DFT results

formula, symmetry, system, theory, remark, result
Cs2SO3, P-3m1, -, HSE06, -, hole mass (harmonic mean over directions) 2.317 m_e
Al5CoSc3, "Amm2, orthorhombic", "neutral Al vacancy (V_Al) (6-fold site), 36-atom supercell, elemental reference states", LDA, doubtful: it includes the strain energy of another functional's geometry, formation energy 2.49 eV
Pt2Cu2Al, R-3m, -, PBEsol, -, density of states within about 0.4 eV of the Fermi level 0.597 states/eV per atom
In8Al2As8BiSb, Pm, -, PET-MAD-S 1.6+D3(BJ) (machine-learned potential), -, transverse speed of sound in a polycrystal 2.063 km/s; elastic Debye temperature 225.1 K
CdMn3Mg4S4Te4, "Cm, monoclinic", -, HSE06, -, volume 27.8 Å³/atom
bridgmanite (magnesium metasilicate), "Pnma, orthorhombic", "W substituting for Mg (W_Mg), 1 out of 8", r2SCAN, -, net spin moment of the cell 2 μB
CaSrSi4 (100) surface, "I-4m2, tetragonal", 10.8 Å thin film, HSE03+SOC, -, work function 3.30 eV
Bi2Pt3Se2, "I213, cubic", "Br substituting for Se (Br_Se), 1 out of 8", r²SCAN+SOC, doubtful: it includes the strain energy of another functional's geometry, substitution energy 0.64 eV
Cu3Co, "P-6m2, hexagonal", -, PBEsol, -, longitudinal speed of sound in a polycrystal 5.354 km/s; transverse speed of sound in a polycrystal 2.648 km/s; elastic Debye temperature 396.9 K
MgCu2O3, Pmmn, "Sb substituting for Mg, 1 in 8", LDA, -, density of states within about 0.4 eV of the Fermi level 0.425 states/eV per atom
In3NiY3Si2, "P31m, trigonal", "neutral Y vacancy (V_Y), 27 atoms/cell", HSE06, -, density of states within about 0.4 eV of the Fermi level 0.360 states/eV per atom
Sc2FeSiSn, "C2/m, monoclinic", "neutral Sn-on-Fe antisite defect (Sn_Fe), 30-atom supercell, elemental reference states", r2SCAN, doubtful: it includes the strain energy of another functional's geometry, formation energy 1.91 eV